Simulation summary

Formula  Symmetry  Functional  ¹¹⁹Sn Mössbauer isomer shift [mm/s]
Sn(SO4)Cl2  No. 85  r2SCAN+rVV10, calibrated  0.42